crystal & system & theory & remark & result \\
\hline
Zr diffusion along the Rh(111)/O-terminated α-quartz SiO$_{2}$(0001) coincidence interface & matched at 13:4 surface cells, rotated by 13.9°, SiO2 strained by -1.5% and -1.5% & DFT-r2SCAN & this method missed its lab check; an idealized interface & energy of substitutional Zr above the most favourable Zr configuration there 0.00 eV \\
metathesis reaction IrH$_{3}$F$_{3}$ + BH$_{3}$ → IrH$_{4}$F$_{2}$ + BH$_{2}$F in the gas phase & - & ωB97X-D3(BJ) & - & d(B–H) of the reacting bond in the second reactant 1.20 angstrom; MBO of the reacting B–H bond in reactant 2 0.98; Hirshfeld charge on B in the second reactant 0.18 e \\